Computed values

HSE06 on r2SCAN geometries gives Ge substituting for In at the P core of a 90° Shockley partial in indium phosphide (F-43m, cubic) (Burgers vector 1/6⟨112⟩, line along ⟨110⟩, glide plane (111), core structure: glide set, with the double-period reconstruction, one defect per 16.7 Å of line) (remark: not checked against measurements; includes the potential of a charged line, which depends on the cell) a transition level above the bulk valence band (+1/-1, at the core) of 1.09 eV.

DD-r2SCAN gives C on Al's site next to Ca on Al's site in α-Al2O3 (R-3c) (in its lowest form at each charge) (remark: not checked against measurements) a lowest principal value of the elastic dipole (positive if it expands the crystal) (charge 0) of 16.7 eV, a middle principal value of the elastic dipole (positive if it expands the crystal) (charge 0) of 24.4 eV and a highest principal value of the elastic dipole (positive if it expands the crystal) (charge 0) of 26.0 eV.

HSE06 on r2SCAN geometries predicts that an H atom (neighbours Ga at 1.52 Å (which has 3 O); nearest O at 2.15 and 2.50 Å) at an O vacancy with one H 2.2 Å away (charge -1; as H on metal; the missing O was bonded to 2 In and 2 Ga; the metals nearest to the vacant site are In at 1.5 Å, Zn at 1.7 Å, In at 2.3 Å, Ga at 2.8 Å and Ga at 3.7 Å) in a-InGaZnO (In:Ga:Zn = 4:2:3) (remark: such values missed their lab check, which had only other elements; a learned potential made the glass; metals trap two of the electrons, and in HSE06 such forms are almost never as stable as charge +1) has a quadrupole coupling C_Q of ²H of 0.087 MHz and a field-gradient asymmetry η of 0.00.

r2SCAN on r2SCAN+rVV10 geometries predicts that a free-standing (001) film of 6 cation layers cut from antipolar orthorhombic (Pbca) Hf0.5Zr0.5O2 (indexed on a 10.0 × 5.2 × 5.1 Å cell, Hf and Zr in alternate planes, bare, doped with 1 La for Hf and 1 interstitial H per 53 Å² cell, dopants in the outermost cation layer) (remark: the same calculation in r2SCAN+rVV10 missed its lab check; includes a lasting rearrangement of the host; includes a rearrangement of a face with the dopants in the middle) has a segregation energy from the film's middle (negative if favorable) of -2.865 eV per La.

PBEsol on HSE06 geometries predicts that the Y-Ti pair (YHf–TiHf) in polar orthorhombic hafnia (Pca21, orthorhombic) (charge 0, spin 1/2, about C1 symmetry, nucleus: Ti with 7 O at 1.88 to 2.29 Å, part of the defect, 2.15 Å from the atom with the most spin) (remark: transition-metal guests' couplings missed their lab check; a lower, rearranged state exists; the electron may be partly the host's own; the orbital term is left out, and may be large) has an axial ⁴⁷Ti hyperfine coupling b (A∥ = a + 2b) of 0.00 MHz.

r2SCAN meta-GGA gives a Zn atom (neighbours O at 1.87, 1.94 and 1.95 Å; nearest metal Zn at 2.79 Å; 2.41 Å from the defect) at an O vacancy (charge +2; the missing O was bonded to 4 Zn; nearest metals Zn at 2.1 Å, Zn at 2.4 Å, Zn at 2.5 Å, Zn at 2.5 Å and Zn at 3.0 Å) in amorphous Ga-Zn oxide (Ga:Zn = 1:5) (remark: not checked against measurements; a learned potential made the glass; without the cell's charged background, about 0.2 eV higher per unit of positive charge; with the core hole its sign may differ) an initial-state Zn 1s binding-energy shift (relative to its element's mean in the defect-free film) of 1.32 eV and an initial-state Zn 1s binding-energy shift (relative to the same atom without the defect) of 1.24 eV.

rev-vdW-DF2//r2SCAN+rVV10 predicts that the reaction SiH3CH3(g) → SiH2CH3* + H* (dissociative adsorption) at the two atoms of one dimer (bare Si and bare Si) on 3C-SiC(001)-2×1 with H on all other surface sites (lateral cell area of 1.52 nm²) (remark: not checked against measurements) has an adsorption energy before reaction (negative if bound) of -0.61 eV and a reaction energy (from the separated reactants to the product) of -2.84 eV.

HSE06-D3(BJ)//r2SCAN+rVV10 with a ωB97M-V cluster correction predicts that the etch step (*O)3Si(CH3) + HCl(g) → (*O)3SiCl + CH4(g) (HCl replacing CH3) on hydroxylated (101) face of α-cristobalite (SiO2) bearing 4.9 Q³ silanols per nm² (1.63 nm² slab model) (remark: r2SCAN+rVV10 missed its lab check on barriers) has an activation barrier (from the adsorbed state) of 2.19 eV.

HISS gives a-In-W-O (In:W = 14:1) containing an H_i defect (remark: a learned potential made the glass; not checked against measurements; leaves out levels buried in the valence band; some of its traps are shallow in r2SCAN, and may ionise in a larger cell) a standard deviation over sites of the filled Kohn-Sham defect level (charge -1, as a hydroxyl beside two trapped electrons) of 0.47 eV.

DFT (PBEsol) gives randomly placed Ga atoms on Rh sites in Rh (Fm-3m) (2.9 per 100 lattice sites) a density of 12.6 g/cm³ and a volume change from the perfect crystal with as many sites (uncertain by 0.5 points or more) of 0.1 %.

r2SCAN+rVV10 gives a C atom (bonded to H and 2 C, and to Ni of the surface; one of 2 alike) of adsorbed MgCp2 (with a ligand detached from its metal) on bare NiSi(010), in the setting Pnma, whose b is the shortest axis (coverage 0.89 per nm²) (remark: the thin slab distorts; the surface is metastable, as it has a lower form; partly dissociated, with a bond stretched by over 18%; at best metastable, as a reacted form is lower) a bond length C-H of 1.08 Å, a shortest bond length C-C of 1.39 Å, a longest bond length C-C of 1.44 Å, a bond length C-Ni (to the surface) of 2.34 Å and a height above the adsorbate-free surface's top heavy atom of 2.6 Å.

r2SCAN meta-GGA predicts that an O atom (neighbours Ga at 1.80 Å (which has 4 O), Ga at 1.82 Å (3 O); 3.84 Å from the defect) at an O vacancy holding one H (charge -1; as H on metal; the missing O was bonded to 2 In, 1 Ga and 1 Zn; nearest metals Zn at 2.0 Å, Ga at 2.1 Å, In at 2.3 Å, In at 2.5 Å and In at 3.2 Å) in a-InGaZnO (In:Ga:Zn = 3:1:1) (remark: not checked against measurements; a learned potential made the glass; it may ionize in a larger cell; metals trap two of the electrons, and in HSE06 such forms are almost never as stable as charge +1; without the cell's charged background, about 0.2 eV higher per unit of positive charge; with the core hole its sign may differ) has an initial-state O 1s binding-energy shift (relative to its element's mean in the defect-free film) of -0.88 eV and an initial-state O 1s binding-energy shift (relative to the same atom without the defect) of -0.72 eV.

HSE06-D3(BJ)//r2SCAN+rVV10 predicts that the ligand transfer F* + Ga(CH3)3 → CH3* + GaF(CH3)2, which hands CH3 to a top Zr atom (originally bonded to 5 F and 3 O) on fluorinated m-ZrO2(-111), F areal density 18.0 × 10¹⁴ cm⁻² (A = 1.33 nm² per surface cell) (remark: r2SCAN+rVV10 missed its lab check on barriers; a lower path may exist; a more strongly bound state lies off this path; the starting site has a lower form; the surface is metastable, as it has a lower form) has an overall barrier (largest rise from any state to a later one, desorption included) of 1.52 eV.

r2SCAN meta-GGA gives brittle cleavage parallel to the (100) crystallographic plane of Pt3Ti intermetallic (Pm-3m, cubic) (L1₂ structure) (remark: this method missed its lab check; leaves out plastic flow and lattice trapping) a Griffith mode-I fracture toughness (lowest over the crack front's directions) of 1.23 MPa m^0.5 and a Griffith mode-I fracture toughness (highest over the crack front's directions) of 1.25 MPa m^0.5.

PBEsol on HSE06 geometries predicts that N on O's site next to Si on La's site in hexagonal La2O3 (P-3m1) (charge -1, spin 1/2, on the O site with 4 La at a mean 2.39 Å, about C1 symmetry, nucleus: La with 7 O at 2.41 to 2.94 Å, with the most spin) (remark: this charge is never the stable one; the cell is far too small for this state; the isotropic part lacks core polarization) has an isotropic ¹³⁹La hyperfine coupling a of 37.8 MHz and an axial ¹³⁹La hyperfine coupling b (A∥ = a + 2b) of 10.6 MHz.

optB88-vdW//rev-vdW-DF2 gives the bond-breaking step MoO2Br2* → MoO2Br* + bromine adatom on molybdenum (321) with a preadsorbed CO density of 7.2 nm⁻² (lateral cell area: 1.11 nm²) (remark: the same calculation in rev-vdW-DF2 missed its lab check on clean surfaces' barriers; the saddle has no imaginary mode on a rigid slab; the layer rearranges into a higher form than its reference, and a lower one may exist; the clean surface's value is doubtful) an energy of the transition state less that on the clean surface, both relative to the gas of 2.16 eV.

a collision-limit estimate on r2SCAN-D4//PBE0-D3(BJ) gives the gas-phase reaction LaCp2(iPr) → LaCp2 + iPr (remark: not checked against measurements) a log10 of an upper bound on the high-pressure rate constant in s⁻¹ (200 °C) of -2.5, a log10 of an upper bound on the high-pressure rate constant in s⁻¹ (300 °C) of 1.6 and a log10 of an upper bound on the high-pressure rate constant in s⁻¹ (400 °C) of 4.5.

DD-r2SCAN gives the vacancy-Mg pair (VP–MgGa) in gallium phosphide (most stable geometry for each charge state) (remark: not checked against measurements) a relaxation volume (charge 0) of -6.4 Å³, a slope of the formation energy with tensile biaxial strain in the (001) plane (charge 0, minimum over orientations) of 36 meV/%, a slope of the formation energy with tensile biaxial strain in the (001) plane (charge 0, maximum over orientations) of 53 meV/%, a slope of the formation energy with tensile strain under uniaxial stress along [110] (charge 0, minimum over orientations) of 4 meV/% and a slope of the formation energy with tensile strain under uniaxial stress along [110] (charge 0, maximum over orientations) of 39 meV/%.

DFT (PBEsol) predicts that In diffusion along the Ir(111)/Ti-terminated TiN(111) coincidence interface (16:13 supercell match, relative rotation 13.9°, with the strain (0.8% and 0.8%) applied to TiN) (remark: the same calculation in r2SCAN missed its lab check; an idealized interface; metastable, as the host can rebuild around the defect) has an activation energy including any defect formation (along [-101]) of 3.81 eV, an activation energy including any defect formation (along [1-21]) of 3.81 eV, an activation energy in the easiest direction minus the bulk's of -0.47 eV and an activation energy in the easiest direction minus the bulk's, plus the segregation energy of -0.86 eV.

optB88-vdW//rev-vdW-DF2 predicts that the decomposition of surface-bound HCN to surface-bound CN and hydrogen adatom on Ir(100) (remark: the same calculation in rev-vdW-DF2 missed its lab check) has an activation barrier from the adsorbed reactant of 0.75 eV and an energy of the transition state relative to the gas-phase reactant of -1.39 eV.

r2SCAN+rVV10 predicts that the band of the symmetric C-H stretch of CH3 bonded to N (5 modes per cell) at the reacting site after the step O-H* + Hf(NMe2)4 → O-Hf(NMe2)3* + HNMe2 on AlN(10-10) with all Al on-top sites singly occupied by OH and all N on-top sites by H (A_cell = 0.9 nm²) (remark: not checked against measurements; noisy force constants; the product may have lower forms) has an infrared intensity (per cell, field normal to the surface) of 94 km/mol.

PBE0-D3(BJ)/SMD//B3LYP-D4 gives the aqueous cleavage of the Si-O bond of Si(C(CH3)3)(OH)2-OSiH3 (a cluster model of a low-k film or a silane's monolayer) by water (helped by H3PO4) (3 further explicit waters, etchant at 1 mol/L, associative path) (remark: this method missed its lab check; in ωB97M-V/SMD it lies below a neighboring minimum, so is no barrier from that side; a structure keeps a stray imaginary mode) a Gibbs energy of the second transition state relative to the separated reactants (Si-O breaks and H transfer, 25 °C) of 110.8 kJ/mol.

PW6B95-D3(BJ)//ωB97X-D3(BJ) gives the gas-phase ligand exchange Co(CH2CHCH2)(CO)3 + TiCl4 → CoCl(CO)3 + Ti(CH2CHCH2)Cl3 (remark: not checked against measurements) a transition-state enthalpy at 298 K (relative to the separated reactants, singlet path, step 1 of 2) of 69.8 kJ/mol.

transition-state theory with Eckart tunneling on ωB97M-V//ωB97X-D3(BJ) predicts that the gas-phase ligand exchange Cu(iPr-amd) + SiH(CH3)3 → CuH + Si(CH3)3(N(C(CH3)(NCH(CH3)2))(CH(CH3)2)) (iPr-amd: N,N'-diisopropylacetamidinate) (remark: not checked against measurements) has a log10 of the rate constant in cm³ molecule⁻¹ s⁻¹ (100 °C, high-pressure limit) of -18.0, a log10 of the rate constant in cm³ molecule⁻¹ s⁻¹ (200 °C, high-pressure limit) of -17.6, a log10 of the rate constant in cm³ molecule⁻¹ s⁻¹ (300 °C, high-pressure limit) of -17.3 and a log10 of the rate constant in cm³ molecule⁻¹ s⁻¹ (400 °C, high-pressure limit) of -17.1.

r2SCAN ΔSCF predicts that an O atom (neighbours Ga at 1.86 Å (which has 5 O), In at 2.07 Å (4 O), In at 2.16 Å (5 O); 2.78 Å from the defect) at an O vacancy (charge 0; the missing O was bonded to 3 In and 1 Ga; nearest metals Ga at 1.6 Å, In at 2.1 Å, In at 2.3 Å, In at 2.6 Å and In at 3.2 Å) in amorphous InGaO_x (In/Ga = 1/1) (remark: not checked against measurements; a learned potential made the glass) has a core-level O 1s binding-energy shift (relative to its element's mean in the defect-free film) of -0.15 eV.

RPBE//rev-vdW-DF2 gives dissociation of adsorbed SiH3Cl into SiH3* and Cl* on Si-terminated CoSi2(111) bearing 1.8 PF3 per nm² (lateral cell area: 1.12 nm²) (remark: the reactant is unbound in this method, so this means little) an activation barrier from the adsorbed reactant of 0.95 eV.

HSE06 hybrid DFT predicts that a Ge dangling bond (backed by two O and one Ge) with B in place of the Ge near the interface of GeO2 on Ge(001) (model 2) (1.2 Å into the amorphous GeO2 from interface 1) (remark: one site in one model; this method missed its lab check) has an isotropic Ge-73 hyperfine coupling of the atom with the most spin (charge state +1) of -141.2 MHz.

r2SCAN+rVV10 predicts that Ga2SeTe2 monolayer, α-In2Se3 structure, tellurium-gallium-selenium-gallium-tellurium from the bottom (in a form with both metals fourfold, on the polar form's lattice) (remark: not checked against measurements; the gap closes away from the polar form, so it's sensitive to the k-mesh; the polar form has no barrier to reversal) has an energy relative to the polar form of -104.70 meV per 5-atom cell.

HSE06 hybrid DFT gives the Fe-F pair (FeGa–FN) in gallium nitride (charge +2, spin 5/2, about Cs symmetry, nucleus: N with 1 Fe at 1.92 Å and 3 Ga at 1.95 to 1.97 Å, 1.92 Å from the atom with the most spin) an isotropic ¹⁴N hyperfine coupling a of 4.61 MHz, an axial ¹⁴N hyperfine coupling b (A∥ = a + 2b) of 0.94 MHz, a quadrupole coupling eQVzz/h of ¹⁴N of -0.64 MHz, a field-gradient asymmetry η of 0.46, a net spin on the atom (in its Voronoi cell) of 0.194 electrons and a net s spin on the atom (in its PAW sphere) of 0.009 electrons.

r2SCAN meta-GGA predicts that Ag_i in amorphous HfO2 (defect charge -1, energetically preferred site of each cell, arithmetic mean over cells) (remark: this method missed its lab check; a learned potential made the glass; an electronic state is unsure) has a distance from Ag to its nearest atom of 2.31 Å.

rev-vdW-DF2 predicts that the band of the Si-H stretch of SiH2 bonded to two O (the higher in wavenumber of 2 such; one mode per cell) at the reacting site after the step O-H* + O-SiH2(NEt2)* → (O)2SiH2* + HNEt2 (earlier: SiH2(NEt2)2 binds at O-H and loses NEt2 as HNEt2) on amorphous InGaZnO4 slab bearing 6.9 OH per square nanometer of surface (A_cell = 1.2 nm²) (remark: one small patch, and a learned potential made the glass; the product may have lower forms) has a mean length of the stretching bonds of 1.493 Å.

r2SCAN meta-GGA gives H interstitial in amorphous In-Ga-Sn-O (In:Ga:Sn = 4:1:1) (q = -1, H–In = 1.78 Å, nearest O at 2.40 Å from H) (remark: a learned potential made the glass; this method's wavenumbers just missed their lab check) a highest harmonic wavenumber of H of 1560 cm-1 and a Bader charge of H of -0.42 e.